DFT results

K2HfBr4Cl2 (C2/m)
functional: r2SCAN+rVV10
mean Bader charge (K): 0.88 e
mean Bader charge (Hf): 2.38 e
mean Bader charge (Br): -0.68 e
mean Bader charge (Cl): -0.71 e

K2HgTiS4 (I-4)
functional: HSE06
computed band gap: 2.01 eV

Ca₅Al₂N₄ (Cmce, orthorhombic)
functional: r2SCAN
bulk over shear modulus: 1.42
longitudinal sound speed: 7.41 km/s
transverse sound speed: 4.46 km/s
mean sound speed: 4.93 km/s
Debye temperature: 564 K
minimum lattice thermal conductivity: 1.3 W/(m K)

YPt₄Ga₂Al (R3̄m, rhombohedral)
functional: r2SCAN
mean Bader charge (Y): 1.87 e
mean Bader charge (Pt): -1.37 e
mean Bader charge (Ga): 0.70 e
mean Bader charge (Al): 2.23 e